Simulation summary

1. Mg8Hg16Cd7SnS32 [I-42m]: HSEsol computed band gap 0.84 eV
2. Ca23Hf4MoO32 [No. 65]: r²SCAN formation energy -3.26 eV/atom
3. Ta2P4O15 [No. 4]: r²SCAN formation energy -2.54 eV/atom
4. Hf5TaC6 [C2/m]: RPBE adsorption energy of H by RPBE -0.20 eV, adsorption energy of H less that of N by RPBE -0.21 eV
5. HfTe7Se8O32 [No. 1]: r²SCANh formation energy -1.04 eV/atom
6. GaCr4Te8 [F-43m]: r²SCAN volume 27.8 Å³/atom
7. Zr5Co4Ni [No. 123], (001) facet: r²SCAN (remark: on the Zr side of (001), next to Zr) energy of H2O's fragments side by side in r2SCAN -3.24 eV
8. Sc3Ni7Si4 [No. 12], (112) facet: r²SCAN (remark: on (112), next to Ni, Sc and Si) energy of H2's fragments side by side in r2SCAN -0.47 eV